Calculated properties

| crystal | system | method | remark | work function of the uncoated surface [eV] |
|---|---|---|---|---|
| clean Au(111) | ordered monolayer of the phosphonic acid C4H11O3P (R-PO(OH)2 → RPO3* + H2, R = butyl), grafting density 4.58 molecules/nm², 1 per simulation cell | optB88-vdW on rev-vdW-DF2 geometries | not checked against measurements; noisy by about 0.05 eV; without the herringbone reconstruction | 5.46 |